DFT results

Cu2LaGe2(103) surface (I4/mmm) by RPBE => dissociative adsorption barrier of gas-phase H2 (RPBE) 0.66 eV, RPBE transition-state energy for H2 dissociation 0.66 eV, RPBE energy of H2 fragments coadsorbed on neighboring sites 0.38 eV